Simulation summary

When Si-site S at the coincidence heterointerface of CoSi₂(111) (Si termination) with TaN(0001) (WC prototype, N termination) (substitutional solute on the Si sublattice at 2.0 Å from the interfacial plane, 0.86 nm² per solute, 7:12 supercell matching, rotation 10.9°, in-plane strain in TaN of -2.2% and -2.2%) is calculated with r2SCAN (remark: not checked against measurements; an idealized interface, with no sites tried inside the TaN; a lower structure may exist; the clean interface may be only metastable), the energy change on moving the solute from a substitutional site in bulk CoSi₂ to the segregation site is -0.64 eV.